First-principles data

1. ZnGa2GeN4 (I-4, No. 82), temperature: 300: DFT-r2SCAN lattice thermal conductivity along the most conductive direction at 300 K (BTE, r2SCAN) 87.96 W m-1 K-1, average LTC at 300 K excluding isotope scattering, from r2SCAN Boltzmann transport calculations 98.01 W m-1 K-1, relative weight of four-phonon processes in the scattering of heat-conducting phonons at 300 K (r2SCAN Boltzmann transport) 3.4 %, cutoff MFP giving half of the total lattice thermal conductivity at 300 K by the BTE with the r2SCAN meta-GGA 373.3 nm, r2SCAN phonon thermal conductivity in the a direction at 300 K from Boltzmann transport theory 87.96 W m-1 K-1, r2SCAN lattice thermal conductivity κL in the b direction at 300 K from the phonon Boltzmann equation 87.96 W m-1 K-1
2. Cs2BiSb (P212121), temperature: 300: r²SCAN+rVV10 lattice thermal conductivity along the most conductive direction at 300 K (BTE, r2SCAN) 0.30 W m-1 K-1, average LTC at 300 K excluding isotope scattering, from r2SCAN Boltzmann transport calculations 0.23 W m-1 K-1, relative weight of four-phonon processes in the scattering of heat-conducting phonons at 300 K (r2SCAN Boltzmann transport) 16.0 %, cutoff MFP giving half of the total lattice thermal conductivity at 300 K by the BTE with the r2SCAN meta-GGA 4.0 nm, r2SCAN phonon thermal conductivity in the a direction at 300 K from Boltzmann transport theory 0.18 W m-1 K-1, r2SCAN lattice thermal conductivity κL in the b direction at 300 K from the phonon Boltzmann equation 0.30 W m-1 K-1
3. calcite-type chromium orthoborate, temperature: 300: DFT-r2SCAN (remark: without scattering by spins) lattice thermal conductivity along the most conductive direction at 300 K (BTE, r2SCAN) 50.74 W m-1 K-1, average LTC at 300 K excluding isotope scattering, from r2SCAN Boltzmann transport calculations 50.09 W m-1 K-1, r2SCAN phonon thermal conductivity in the a direction at 300 K from Boltzmann transport theory 50.74 W m-1 K-1, r2SCAN lattice thermal conductivity κL in the b direction at 300 K from the phonon Boltzmann equation 50.74 W m-1 K-1, c-axis lattice thermal conductivity at 300 K from the Boltzmann transport equation with r2SCAN 45.49 W m-1 K-1
4. CuZnGePN4 (I-4, No. 82), temperature: 300, grain: 20: DFT-r2SCAN lattice thermal conductivity along the most conductive direction at 300 K (BTE, r2SCAN) 16.58 W m-1 K-1, average LTC at 300 K excluding isotope scattering, from r2SCAN Boltzmann transport calculations 13.99 W m-1 K-1, relative weight of four-phonon processes in the scattering of heat-conducting phonons at 300 K (r2SCAN Boltzmann transport) 15.9 %, cutoff MFP giving half of the total lattice thermal conductivity at 300 K by the BTE with the r2SCAN meta-GGA 133.5 nm, r2SCAN phonon thermal conductivity in the a direction at 300 K from Boltzmann transport theory 11.89 W m-1 K-1, r2SCAN lattice thermal conductivity κL in the b direction at 300 K from the phonon Boltzmann equation 11.89 W m-1 K-1
5. Ag2BeGeTe4 (I-4, No. 82), temperature: 300: r²SCAN+rVV10 lattice thermal conductivity along the most conductive direction at 300 K (BTE, r2SCAN) 1.72 W m-1 K-1, average LTC at 300 K excluding isotope scattering, from r2SCAN Boltzmann transport calculations 1.62 W m-1 K-1, relative weight of four-phonon processes in the scattering of heat-conducting phonons at 300 K (r2SCAN Boltzmann transport) 22.8 %, cutoff MFP giving half of the total lattice thermal conductivity at 300 K by the BTE with the r2SCAN meta-GGA 40.2 nm, r2SCAN phonon thermal conductivity in the a direction at 300 K from Boltzmann transport theory 1.72 W m-1 K-1, r2SCAN lattice thermal conductivity κL in the b direction at 300 K from the phonon Boltzmann equation 1.72 W m-1 K-1
6. 2H-copper aluminum dioxide, temperature: 300, grain: 1000: DFT-r2SCAN lattice thermal conductivity along the most conductive direction at 300 K (BTE, r2SCAN) 81.22 W m-1 K-1, average LTC at 300 K excluding isotope scattering, from r2SCAN Boltzmann transport calculations 64.91 W m-1 K-1, relative weight of four-phonon processes in the scattering of heat-conducting phonons at 300 K (r2SCAN Boltzmann transport) 7.3 %, cutoff MFP giving half of the total lattice thermal conductivity at 300 K by the BTE with the r2SCAN meta-GGA 81.1 nm, r2SCAN phonon thermal conductivity in the a direction at 300 K from Boltzmann transport theory 55.22 W m-1 K-1, r2SCAN lattice thermal conductivity κL in the b direction at 300 K from the phonon Boltzmann equation 55.22 W m-1 K-1; vs experiment: CuAlO2 (delafossite, R-3m): thermal conductivity 3.5 W/(m K) (298 K)
7. ordered Mg0.5Zn0.5Cl2 (I41cd, No. 110), temperature: 300: DFT-r2SCAN lattice thermal conductivity along the most conductive direction at 300 K (BTE, r2SCAN) 0.40 W m-1 K-1, average LTC at 300 K excluding isotope scattering, from r2SCAN Boltzmann transport calculations 0.32 W m-1 K-1, relative weight of four-phonon processes in the scattering of heat-conducting phonons at 300 K (r2SCAN Boltzmann transport) 21.2 %, cutoff MFP giving half of the total lattice thermal conductivity at 300 K by the BTE with the r2SCAN meta-GGA 6.5 nm, r2SCAN phonon thermal conductivity in the a direction at 300 K from Boltzmann transport theory 0.28 W m-1 K-1, r2SCAN lattice thermal conductivity κL in the b direction at 300 K from the phonon Boltzmann equation 0.28 W m-1 K-1
8. Mg6As3P (P-3m1), temperature: 300: r²SCAN+rVV10 lattice thermal conductivity along the most conductive direction at 300 K (BTE, r2SCAN) 1.39 W m-1 K-1, average LTC at 300 K excluding isotope scattering, from r2SCAN Boltzmann transport calculations 1.30 W m-1 K-1, relative weight of four-phonon processes in the scattering of heat-conducting phonons at 300 K (r2SCAN Boltzmann transport) 18.5 %, cutoff MFP giving half of the total lattice thermal conductivity at 300 K by the BTE with the r2SCAN meta-GGA 14.3 nm, r2SCAN phonon thermal conductivity in the a direction at 300 K from Boltzmann transport theory 1.24 W m-1 K-1, r2SCAN lattice thermal conductivity κL in the b direction at 300 K from the phonon Boltzmann equation 1.24 W m-1 K-1
9. PbSn2TeSe2 (Pnma, No. 62), temperature: 300: r²SCAN+rVV10 lattice thermal conductivity along the most conductive direction at 300 K (BTE, r2SCAN) 1.23 W m-1 K-1, average LTC at 300 K excluding isotope scattering, from r2SCAN Boltzmann transport calculations 0.80 W m-1 K-1, relative weight of four-phonon processes in the scattering of heat-conducting phonons at 300 K (r2SCAN Boltzmann transport) 11.3 %, cutoff MFP giving half of the total lattice thermal conductivity at 300 K by the BTE with the r2SCAN meta-GGA 14.3 nm, r2SCAN phonon thermal conductivity in the a direction at 300 K from Boltzmann transport theory 0.47 W m-1 K-1, r2SCAN lattice thermal conductivity κL in the b direction at 300 K from the phonon Boltzmann equation 1.23 W m-1 K-1
10. CaPt3O6 (C2/m): DFT-r2SCAN lattice thermal conductivity along the most conductive direction at 300 K (BTE, r2SCAN) 27.61 W m-1 K-1, ratio of lattice thermal conductivity to coefficient of linear thermal expansion at 300 K (r2SCAN) 2.94 MW/m
11. TlSrSb3Si2O13 (P-31m, No. 162), temperature: 300: r²SCAN+rVV10 lattice thermal conductivity along the most conductive direction at 300 K (BTE, r2SCAN) 10.43 W m-1 K-1, average LTC at 300 K excluding isotope scattering, from r2SCAN Boltzmann transport calculations 7.52 W m-1 K-1, relative weight of four-phonon processes in the scattering of heat-conducting phonons at 300 K (r2SCAN Boltzmann transport) 8.0 %, cutoff MFP giving half of the total lattice thermal conductivity at 300 K by the BTE with the r2SCAN meta-GGA 16.2 nm
12. quartz-type BPO4 (P3121), temperature: 300: r²SCAN+rVV10 lattice thermal conductivity along the most conductive direction at 300 K (BTE, r2SCAN) 24.76 W m-1 K-1, average LTC at 300 K excluding isotope scattering, from r2SCAN Boltzmann transport calculations 16.12 W m-1 K-1, relative weight of four-phonon processes in the scattering of heat-conducting phonons at 300 K (r2SCAN Boltzmann transport) 13.6 %, cutoff MFP giving half of the total lattice thermal conductivity at 300 K by the BTE with the r2SCAN meta-GGA 41.1 nm, r2SCAN phonon thermal conductivity in the a direction at 300 K from Boltzmann transport theory 11.69 W m-1 K-1, r2SCAN lattice thermal conductivity κL in the b direction at 300 K from the phonon Boltzmann equation 11.69 W m-1 K-1
13. stannite CuZn2GaSe4 (I-42m, No. 121): DFT-r2SCAN lattice thermal conductivity along the most conductive direction at 300 K (BTE, r2SCAN) 10.00 W m-1 K-1
14. Cs2Ag2Cu2TaVTe8 (P1, No. 1): r²SCAN+rVV10 lattice thermal conductivity along the most conductive direction at 300 K (BTE, r2SCAN) 0.47 W m-1 K-1
15. NaTaW2Si6N12 (P-62m), temperature: 300: DFT-r2SCAN lattice thermal conductivity along the most conductive direction at 300 K (BTE, r2SCAN) 120.99 W m-1 K-1, average LTC at 300 K excluding isotope scattering, from r2SCAN Boltzmann transport calculations 84.90 W m-1 K-1, relative weight of four-phonon processes in the scattering of heat-conducting phonons at 300 K (r2SCAN Boltzmann transport) 5.8 %, cutoff MFP giving half of the total lattice thermal conductivity at 300 K by the BTE with the r2SCAN meta-GGA 135.0 nm, r2SCAN phonon thermal conductivity in the a direction at 300 K from Boltzmann transport theory 120.99 W m-1 K-1, r2SCAN lattice thermal conductivity κL in the b direction at 300 K from the phonon Boltzmann equation 120.99 W m-1 K-1
16. TlGaGeSiO6 (I41/a), temperature: 300: DFT-r2SCAN lattice thermal conductivity along the most conductive direction at 300 K (BTE, r2SCAN) 0.79 W m-1 K-1, average LTC at 300 K excluding isotope scattering, from r2SCAN Boltzmann transport calculations 0.74 W m-1 K-1, relative weight of four-phonon processes in the scattering of heat-conducting phonons at 300 K (r2SCAN Boltzmann transport) 28.9 %, cutoff MFP giving half of the total lattice thermal conductivity at 300 K by the BTE with the r2SCAN meta-GGA 0.8 nm, r2SCAN phonon thermal conductivity in the a direction at 300 K from Boltzmann transport theory 0.71 W m-1 K-1, r2SCAN lattice thermal conductivity κL in the b direction at 300 K from the phonon Boltzmann equation 0.71 W m-1 K-1
17. CdAl2GeN4 (Pmn21, No. 31), temperature: 300: r²SCAN+rVV10 lattice thermal conductivity along the most conductive direction at 300 K (BTE, r2SCAN) 57.85 W m-1 K-1, average LTC at 300 K excluding isotope scattering, from r2SCAN Boltzmann transport calculations 55.06 W m-1 K-1, relative weight of four-phonon processes in the scattering of heat-conducting phonons at 300 K (r2SCAN Boltzmann transport) 3.2 %, cutoff MFP giving half of the total lattice thermal conductivity at 300 K by the BTE with the r2SCAN meta-GGA 902.5 nm, r2SCAN phonon thermal conductivity in the a direction at 300 K from Boltzmann transport theory 54.56 W m-1 K-1, r2SCAN lattice thermal conductivity κL in the b direction at 300 K from the phonon Boltzmann equation 46.12 W m-1 K-1
18. Be6SiO8 (Pmn21, No. 31), temperature: 300: DFT-r2SCAN lattice thermal conductivity along the most conductive direction at 300 K (BTE, r2SCAN) 120.11 W m-1 K-1, average LTC at 300 K excluding isotope scattering, from r2SCAN Boltzmann transport calculations 89.93 W m-1 K-1, relative weight of four-phonon processes in the scattering of heat-conducting phonons at 300 K (r2SCAN Boltzmann transport) 2.0 %, cutoff MFP giving half of the total lattice thermal conductivity at 300 K by the BTE with the r2SCAN meta-GGA 155.5 nm, r2SCAN phonon thermal conductivity in the a direction at 300 K from Boltzmann transport theory 79.41 W m-1 K-1, r2SCAN lattice thermal conductivity κL in the b direction at 300 K from the phonon Boltzmann equation 66.10 W m-1 K-1
19. CuAu-ordered In0.5Ga0.5P (P-4m2, No. 115), temperature: 300: r²SCAN+rVV10 lattice thermal conductivity along the most conductive direction at 300 K (BTE, r2SCAN) 62.07 W m-1 K-1, average LTC at 300 K excluding isotope scattering, from r2SCAN Boltzmann transport calculations 60.50 W m-1 K-1, relative weight of four-phonon processes in the scattering of heat-conducting phonons at 300 K (r2SCAN Boltzmann transport) 26.5 %, cutoff MFP giving half of the total lattice thermal conductivity at 300 K by the BTE with the r2SCAN meta-GGA 450.2 nm, r2SCAN phonon thermal conductivity in the a direction at 300 K from Boltzmann transport theory 62.07 W m-1 K-1, r2SCAN lattice thermal conductivity κL in the b direction at 300 K from the phonon Boltzmann equation 62.07 W m-1 K-1
20. Tl2CuCdScTe4 (C2/m): DFT-r2SCAN lattice thermal conductivity along the most conductive direction at 300 K (BTE, r2SCAN) 0.49 W m-1 K-1, average LTC at 300 K excluding isotope scattering, from r2SCAN Boltzmann transport calculations 0.31 W m-1 K-1, relative weight of four-phonon processes in the scattering of heat-conducting phonons at 300 K (r2SCAN Boltzmann transport) 25.1 %, cutoff MFP giving half of the total lattice thermal conductivity at 300 K by the BTE with the r2SCAN meta-GGA 2.3 nm, r2SCAN phonon thermal conductivity in the a direction at 300 K from Boltzmann transport theory 0.26 W m-1 K-1, r2SCAN lattice thermal conductivity κL in the b direction at 300 K from the phonon Boltzmann equation 0.49 W m-1 K-1
21. Cs2MgCd2Te4 (Pnma, No. 62), temperature: 300: r²SCAN+rVV10 lattice thermal conductivity along the most conductive direction at 300 K (BTE, r2SCAN) 0.41 W m-1 K-1, average LTC at 300 K excluding isotope scattering, from r2SCAN Boltzmann transport calculations 0.35 W m-1 K-1, relative weight of four-phonon processes in the scattering of heat-conducting phonons at 300 K (r2SCAN Boltzmann transport) 16.9 %, cutoff MFP giving half of the total lattice thermal conductivity at 300 K by the BTE with the r2SCAN meta-GGA 10.4 nm, r2SCAN phonon thermal conductivity in the a direction at 300 K from Boltzmann transport theory 0.25 W m-1 K-1, r2SCAN lattice thermal conductivity κL in the b direction at 300 K from the phonon Boltzmann equation 0.41 W m-1 K-1
22. Cs5SnP3 (P21/c): DFT-r2SCAN lattice thermal conductivity along the most conductive direction at 300 K (BTE, r2SCAN) 0.29 W m-1 K-1
23. Bi2AsS2 (C2/m, No. 12): r²SCAN+rVV10 lattice thermal conductivity along the most conductive direction at 300 K (BTE, r2SCAN) 3.48 W m-1 K-1
24. Be10O7N2 (R3m, No. 160), temperature: 300, grain: 20: DFT-r2SCAN lattice thermal conductivity along the most conductive direction at 300 K (BTE, r2SCAN) 140.99 W m-1 K-1, average LTC at 300 K excluding isotope scattering, from r2SCAN Boltzmann transport calculations 114.50 W m-1 K-1, relative weight of four-phonon processes in the scattering of heat-conducting phonons at 300 K (r2SCAN Boltzmann transport) 3.9 %, cutoff MFP giving half of the total lattice thermal conductivity at 300 K by the BTE with the r2SCAN meta-GGA 52.7 nm, r2SCAN phonon thermal conductivity in the a direction at 300 K from Boltzmann transport theory 140.99 W m-1 K-1, r2SCAN lattice thermal conductivity κL in the b direction at 300 K from the phonon Boltzmann equation 140.99 W m-1 K-1
25. CoAsS (Pca21), temperature: 300: r²SCAN+rVV10 lattice thermal conductivity along the most conductive direction at 300 K (BTE, r2SCAN) 34.83 W m-1 K-1, average LTC at 300 K excluding isotope scattering, from r2SCAN Boltzmann transport calculations 32.07 W m-1 K-1, relative weight of four-phonon processes in the scattering of heat-conducting phonons at 300 K (r2SCAN Boltzmann transport) 3.2 %, cutoff MFP giving half of the total lattice thermal conductivity at 300 K by the BTE with the r2SCAN meta-GGA 84.4 nm, r2SCAN phonon thermal conductivity in the a direction at 300 K from Boltzmann transport theory 31.44 W m-1 K-1, r2SCAN lattice thermal conductivity κL in the b direction at 300 K from the phonon Boltzmann equation 29.33 W m-1 K-1
26. ZnGa2GeP4 (I-42m), temperature: 300: r²SCAN+rVV10 lattice thermal conductivity along the most conductive direction at 300 K (BTE, r2SCAN) 59.45 W m-1 K-1, average LTC at 300 K excluding isotope scattering, from r2SCAN Boltzmann transport calculations 64.73 W m-1 K-1, relative weight of four-phonon processes in the scattering of heat-conducting phonons at 300 K (r2SCAN Boltzmann transport) 10.6 %, cutoff MFP giving half of the total lattice thermal conductivity at 300 K by the BTE with the r2SCAN meta-GGA 611.5 nm, r2SCAN phonon thermal conductivity in the a direction at 300 K from Boltzmann transport theory 58.73 W m-1 K-1, r2SCAN lattice thermal conductivity κL in the b direction at 300 K from the phonon Boltzmann equation 58.73 W m-1 K-1
27. Na6LaSb3 (R-3m, No. 166): DFT-r2SCAN lattice thermal conductivity along the most conductive direction at 300 K (BTE, r2SCAN) 0.81 W m-1 K-1
28. PaNb3O6 (R-3, No. 148), temperature: 300, grain: 50: DFT-r2SCAN lattice thermal conductivity along the most conductive direction at 300 K (BTE, r2SCAN) 8.96 W m-1 K-1, average LTC at 300 K excluding isotope scattering, from r2SCAN Boltzmann transport calculations 8.18 W m-1 K-1, relative weight of four-phonon processes in the scattering of heat-conducting phonons at 300 K (r2SCAN Boltzmann transport) 2.5 %, cutoff MFP giving half of the total lattice thermal conductivity at 300 K by the BTE with the r2SCAN meta-GGA 98.5 nm, r2SCAN phonon thermal conductivity in the a direction at 300 K from Boltzmann transport theory 7.78 W m-1 K-1, r2SCAN lattice thermal conductivity κL in the b direction at 300 K from the phonon Boltzmann equation 7.78 W m-1 K-1
29. ordered Mg0.4Hg0.2Zn0.4Se (I-4m2, No. 119): r²SCAN+rVV10 lattice thermal conductivity along the most conductive direction at 300 K (BTE, r2SCAN) 3.23 W m-1 K-1
30. yttrium oxyorthogermanate (Pnma, No. 62), temperature: 300: DFT-r2SCAN lattice thermal conductivity along the most conductive direction at 300 K (BTE, r2SCAN) 11.89 W m-1 K-1, average LTC at 300 K excluding isotope scattering, from r2SCAN Boltzmann transport calculations 8.65 W m-1 K-1, relative weight of four-phonon processes in the scattering of heat-conducting phonons at 300 K (r2SCAN Boltzmann transport) 2.8 %, cutoff MFP giving half of the total lattice thermal conductivity at 300 K by the BTE with the r2SCAN meta-GGA 75.7 nm, r2SCAN phonon thermal conductivity in the a direction at 300 K from Boltzmann transport theory 7.08 W m-1 K-1, r2SCAN lattice thermal conductivity κL in the b direction at 300 K from the phonon Boltzmann equation 11.89 W m-1 K-1
31. BaCdPF (P4/nmm, No. 129), temperature: 300: DFT-r2SCAN lattice thermal conductivity along the most conductive direction at 300 K (BTE, r2SCAN) 5.00 W m-1 K-1, average LTC at 300 K excluding isotope scattering, from r2SCAN Boltzmann transport calculations 4.33 W m-1 K-1, relative weight of four-phonon processes in the scattering of heat-conducting phonons at 300 K (r2SCAN Boltzmann transport) 9.8 %, cutoff MFP giving half of the total lattice thermal conductivity at 300 K by the BTE with the r2SCAN meta-GGA 31.6 nm, r2SCAN phonon thermal conductivity in the a direction at 300 K from Boltzmann transport theory 5.00 W m-1 K-1, r2SCAN lattice thermal conductivity κL in the b direction at 300 K from the phonon Boltzmann equation 5.00 W m-1 K-1
32. CaSn4Te5 (I4/m, No. 87), temperature: 300: r²SCAN+rVV10 lattice thermal conductivity along the most conductive direction at 300 K (BTE, r2SCAN) 1.78 W m-1 K-1, average LTC at 300 K excluding isotope scattering, from r2SCAN Boltzmann transport calculations 1.38 W m-1 K-1, relative weight of four-phonon processes in the scattering of heat-conducting phonons at 300 K (r2SCAN Boltzmann transport) 28.3 %, cutoff MFP giving half of the total lattice thermal conductivity at 300 K by the BTE with the r2SCAN meta-GGA 3.9 nm, r2SCAN phonon thermal conductivity in the a direction at 300 K from Boltzmann transport theory 1.17 W m-1 K-1, r2SCAN lattice thermal conductivity κL in the b direction at 300 K from the phonon Boltzmann equation 1.17 W m-1 K-1